DFT results

Within r²SCAN+rVV10, a surface Co atom (bonded to 3 H and 9 Co; level with the surface's top heavy atom; one of 16 alike) of Co(0001), with a full layer of H in fcc hollows is found to have a bond length Co-H of 1.70 Å, a shortest bond length Co-Co of 2.44 Å and a longest bond length Co-Co of 2.46 Å.

Within r²SCAN+rVV10, a surface Co atom (bonded to 2 H and 7 Si; 0.3 Å below the adsorbate-free surface's top heavy atom) beside reacted H2 (split into 2 × H (on Co and Si)) on CoSi2(111) (bare, Si-Co-Si termination) (coverage 0.91 per nm²) (remark: other products may be lower) is found to have a bond length Co-H of 1.57 Å, a shortest bond length Co-Si of 2.28 Å and a longest bond length Co-Si of 2.53 Å.